Simulation summary

## cubic ZrRhPdZn (F4̄3m, #216)
r2SCAN results
Zr 4d orbital occupancy per atom: 3.0
centroid of the occupied Zr 4d PDOS (EF = 0): -3.09 eV
Rh 4d orbital occupancy per atom: 8.5
centroid of the occupied Rh 4d PDOS (EF = 0): -2.78 eV
Pd 4d orbital occupancy per atom: 9.3
centroid of the occupied Pd 4d PDOS (EF = 0): -3.93 eV

## orthorhombic Ba₂CaCrN₄ (Pmmn, #59)
r2SCAN results
Ba 5p orbital occupancy per atom: 5.9
mean energy of the filled barium 5p states measured from the valence band edge: -12.31 eV
Cr 3d orbital occupancy per atom: 4.3
mean energy of the filled chromium 3d states measured from the valence band edge: -3.47 eV
N 2p orbital occupancy per atom: 4.3
mean energy of the filled nitrogen 2p states measured from the valence band edge: -2.25 eV

## monoclinic IrAsTe (P2₁/c, #14)
r2SCAN results
Te 5s orbital occupancy per atom: 1.8
mean energy of the filled tellurium 5s states measured from the valence band edge: -12.41 eV
Te 5p orbital occupancy per atom: 4.0
mean energy of the filled tellurium 5p states measured from the valence band edge: -4.30 eV

## orthorhombic NiBiSb (Pmn2₁, #31)
r2SCAN results
Sb 5s orbital occupancy per atom: 1.8
centroid of the occupied Sb 5s PDOS (EF = 0): -9.36 eV
Sb 5p orbital occupancy per atom: 3.4
centroid of the occupied Sb 5p PDOS (EF = 0): -3.19 eV

## NH4ScF4 (Pnma)
r²SCAN+rVV10 results
N 2p orbital occupancy per atom: 4.2
mean energy of the filled nitrogen 2p states measured from the valence band edge: -4.97 eV
H 1s orbital occupancy per atom: 0.4
mean energy of the filled hydrogen 1s states measured from the valence band edge: -5.01 eV
Sc 3d orbital occupancy per atom: 1.0
mean energy of the filled scandium 3d states measured from the valence band edge: -1.97 eV

## brandtite Ca₂Mn(AsO₄)₂·2H₂O
r²SCAN+U results
Mn 3d orbital occupancy per atom: 5.2
mean energy of the filled manganese 3d states measured from the valence band edge: -2.07 eV
H 1s orbital occupancy per atom: 0.4
mean energy of the filled hydrogen 1s states measured from the valence band edge: -8.17 eV
As 4s orbital occupancy per atom: 0.5
mean energy of the filled arsenic 4s states measured from the valence band edge: -9.37 eV

## rhombohedral PbMgFe₂O₆ (R3, #146)
r²SCAN+U results
Pb 6s orbital occupancy per atom: 0.9
mean energy of the filled lead 6s states measured from the valence band edge: -7.22 eV
Pb 6p orbital occupancy per atom: 0.9
mean energy of the filled lead 6p states measured from the valence band edge: -3.76 eV
Fe 3d orbital occupancy per atom: 5.6
mean energy of the filled iron 3d states measured from the valence band edge: -5.43 eV

## monoclinic Cu₅Si₂Te₇ (C2, #5)
r²SCAN+rVV10 results
Cu 3d orbital occupancy per atom: 9.8
centroid of the occupied Cu 3d PDOS (EF = 0): -2.49 eV
Si 3p orbital occupancy per atom: 2.5
Te 5s orbital occupancy per atom: 1.8
centroid of the occupied Te 5s PDOS (EF = 0): -11.74 eV
Te 5p orbital occupancy per atom: 4.5

## Hf3O3N2 (Cmcm)
r2SCAN results
Hf 5d orbital occupancy per atom: 1.8
mean energy of the filled hafnium 5d states measured from the valence band edge: -3.44 eV
O 2p orbital occupancy per atom: 4.9
mean energy of the filled oxygen 2p states measured from the valence band edge: -3.51 eV
N 2p orbital occupancy per atom: 4.2
mean energy of the filled nitrogen 2p states measured from the valence band edge: -1.81 eV

## orthorhombic MgFe₂B₄ (Immm, #71)
r2SCAN results
Fe 3d orbital occupancy per atom: 6.7
centroid of the occupied Fe 3d PDOS (EF = 0): -3.13 eV
B 2p orbital occupancy per atom: 2.8
centroid of the occupied B 2p PDOS (EF = 0): -4.98 eV

## monoclinic TlCuPuSe₂S (P2₁/m, #11)
r²SCAN+rVV10 results
Tl 6s orbital occupancy per atom: 1.9
centroid of the occupied Tl 6s PDOS (EF = 0): -4.64 eV
Tl 6p orbital occupancy per atom: 0.9
Cu 3d orbital occupancy per atom: 9.7
centroid of the occupied Cu 3d PDOS (EF = 0): -2.39 eV
Pu 6d orbital occupancy per atom: 2.3

## orthorhombic V₄Si₂N (Pbam, #55)
r2SCAN results
V 3d orbital occupancy per atom: 3.9
centroid of the occupied V 3d PDOS (EF = 0): -2.18 eV
Si 3p orbital occupancy per atom: 2.9
centroid of the occupied Si 3p PDOS (EF = 0): -3.85 eV
N 2p orbital occupancy per atom: 4.1
centroid of the occupied N 2p PDOS (EF = 0): -6.29 eV